Computed values

γ-molybdenum monocarbide, +2% biaxial strain in the (0001) plane, other dimensions held by WC+SOC => density of electronic states g(E) within roughly 0.2 eV on either side of the Fermi level 0.229 states/eV per atom, average Fermi velocity 5.399 10⁵ m/s
Bi1 Cu2 Sn4 in R3̄m by r2SCAN meta-GGA (remark: doubtful) => density of electronic states g(E) within roughly 0.2 eV on either side of the Fermi level 0.428 states/eV per atom
Ag1 Pt7 in Fm3̄m, on the lattice of Pt7Ni by N12 (remark: doubtful) => density of electronic states g(E) within roughly 0.2 eV on either side of the Fermi level 1.299 states/eV per atom
LaSc4 in I4/mmm, -1.2% uniaxial strain along [001] by M11-L => density of electronic states g(E) within roughly 0.2 eV on either side of the Fermi level 1.706 states/eV per atom
Be1 Co3 Ta2 in R3̄m by PBEsol+SOC => density of electronic states g(E) within roughly 0.2 eV on either side of the Fermi level 0.962 states/eV per atom
Mo1 Ta2 Ti1 in Fm3̄m, on the lattice of TiV2Mo by rSCAN => density of electronic states g(E) within roughly 0.2 eV on either side of the Fermi level 1.173 states/eV per atom, average Fermi velocity 5.530 10⁵ m/s
Ag3 F2 H1 in P3̄m1, on the lattice of Na3HF2 by LAK => density of electronic states g(E) within roughly 0.2 eV on either side of the Fermi level 0.060 states/eV per atom
Au1 Pt5 in P4/mmm by r2SCAN+SOC => density of electronic states g(E) within roughly 0.2 eV on either side of the Fermi level 1.278 states/eV per atom
Ir1 Ti5 in Cmmm by HSE06 hybrid DFT => density of electronic states g(E) within roughly 0.2 eV on either side of the Fermi level 0.808 states/eV per atom
Hf2 O1 Sn2 in P3̄m1 by DFT (PBEsol) => density of electronic states g(E) within roughly 0.2 eV on either side of the Fermi level 0.478 states/eV per atom, C11 133.3 GPa, C12 68.47 GPa, C13 44.59 GPa, C33 96.14 GPa, C44 -4.71 GPa
Ag1 Ga2 Pd2 Sc1 in P3̄m1 by N12 => density of electronic states g(E) within roughly 0.2 eV on either side of the Fermi level 0.458 states/eV per atom
Fe1 Mn1 Nb4 Ta4 in Cmmm, +0.8% uniaxial strain along [010] by vdW-DF-cx => density of electronic states g(E) within roughly 0.2 eV on either side of the Fermi level 0.779 states/eV per atom